DFT results

- ordered Zr$_{0.5}$Ti$_{0.5}$N in #166, dilute solid solution of mercury: DFT-r2SCAN Hg solution enthalpy 4.14 eV, solution energy of Hg at the solubility limit 4.14 eV, Hg impurity relaxation volume Ω$_{rel}$ 3.6 Å3